Computed values

Hf4Co2SnSb (P-1) | DFT-HSE06 (remark: doubtful: it includes the strain energy of another functional's geometry) | ΔE$_{mix}$ vs. P21/m Hf$_2$CoSn and P21/m Hf$_2$CoSb: 0.970 meV atom⁻¹